AM05 run on NiRb2Te2 (No. 71) finished: volume per atom = 33.6 Å^3/atom
DFT (PBEsol) run on GaTbAs (No. 187) finished: magnetization M = 1.91 Bohr magnetons per atom
DFT (PBEsol) run on SnGaAg (No. 107), +2% biaxial strain in the (001) plane, other dimensions held (remark: doubtful) finished: mean Fermi speed = 10.28 10⁵ m/s, E_strained − E_unstrained = 6.806 meV per atom
DFT (PBEsol) run on ordered Sn0.1Si0.4Ge0.5 (No. 160) finished: volume per atom = 22.6 Å^3/atom
hybrid DFT (HSE06) run on InCuC2O6 (No. 148), at 3 GPa finished: calculated bandgap = 2.10 eV
MACE-MPA-0+D3(BJ) (machine-learned potential) run on Li4ClI3 (P3m1) finished: heat of formation = -1.55 eV atom⁻¹
DFT (PBEsol) run on ZnMnSe2 (No. 156) finished: volume per atom = 23.5 Å^3/atom
HSE06@PBE run on ZnSnCd2O4 (No. 25), -1.5% uniaxial strain along [001], other dimensions held finished: calculated minimum direct energy gap = 2.331 eV
DFT (r2SCAN) run on Cu2Ni2Co (No. 160) (remark: doubtful: it includes the strain energy of another functional's geometry) finished: heat of formation = 0.05 eV atom⁻¹
B3LYP run on A-type scandium oxide finished: calculated bandgap = 5.41 eV; vs measured: Sc2O3 (cubic, Ia-3): band gap = 6.0 eV
hybrid DFT (HSE06) run on rutile tin dioxide (No. 136) finished: calculated bandgap = 2.66 eV; vs measured: band gap = 3.6 eV (n-type)
DFT (PBEsol) run on ordered Hf0.25Zr0.75O2 (No. 12), at 4 GPa finished: volume per atom = 10.7 Å^3/atom